DFT results

At the PBE level, ZrNbN2 (zirconium niobium nitride) [No. 74] (uniaxial [100] strain of +0.5%) shows a density of states within about 0.4 eV of the Fermi level of 0.392 states/eV per atom.
According to LDA, NbWMo2Se8 [P3m1] (at 2 GPa) has a density of states within about 0.4 eV of the Fermi level of 0.212 states/eV per atom.
At the r2SCAN level, delta3-MoN (-3% strain along the [1-100] axis, no transverse cell relaxation) (remark: doubtful: the cells may differ in a second way, such as a distortion that only some of them made, so their differences needn't come from the stated change) shows a density of states within about 0.4 eV of the Fermi level of 0.385 states/eV per atom, an energy relative to the unstrained cell of 15.50 meV/atom and a uniaxial stress, positive in tension of -19.17 GPa.
According to PBE, Pt2NiAg2Cu7 [Pmmm] (-3.6% biaxial strain in the (001) plane, other dimensions held) has a density of states within about 0.4 eV of the Fermi level of 0.441 states/eV per atom, an energy relative to the unstrained cell of 38.27 meV/atom and a mean in-plane stress, positive in tension of -14.03 GPa.
At the SCAN level, HfZr2NbO8 (hafnium zirconium niobium oxide) [No. 25] (uniaxial [100] strain of -1.5%) (remark: doubtful) shows a density of states within about 0.4 eV of the Fermi level of 0.257 states/eV per atom.
According to WC, Ir3Ge7-type Mo3Sb7 (at a pressure of 3 GPa) (remark: doubtful) has a density of states within about 0.4 eV of the Fermi level of 0.714 states/eV per atom.
At the r2SCAN level, FeCo6Pt7 [P4/mmm] shows a density of states within about 0.4 eV of the Fermi level of 0.809 states/eV per atom, a spin polarisation near the Fermi level of -62.64 % and a largest spin moment on one atom of 3.283 μB.
According to AM05, Sr2Pt5Cd5 intermetallic [No. 187] has a density of states within about 0.4 eV of the Fermi level of 0.410 states/eV per atom.